First-principles data

DFT-r2SCAN gives the recoil ejection of Cl from the surface of initially bare monoclinic HfO2(-111), then modified (O replaced by 2 Cl: 0.8 per nm²) (kick along the outward normal to the Cl atom, which has 2 Cl-Hf bonds to the surface and lies 0.20 Å below the highest atom, 1.31 nm² cell at 0 K) a mean length of its Cl-Hf bonds to the surface (before the kick) of 2.62 Å, a Bader effective charge of the struck chlorine atom before momentum transfer of -0.69 e and an avg. Bader charge (bonded Hf neighbors, pre-kick) of 2.60 e.